strontium scandium chromium oxide (Sr3ScCrO6) in R-3c; GGA-PBEsol (remark: not the ground state); enthalpy of formation -2.9 eV atom⁻¹
BiAsSe in C2/m; GAM; calculated band gap Eg 0.0 eV